First-principles data

| Formula | Symmetry | Theory | Electronic permittivity in HSE06 |
|---|---|---|---|
| Sr2PaF11 | Ibam, #72 | HSE06, on the structure from r2SCAN | 2.09 |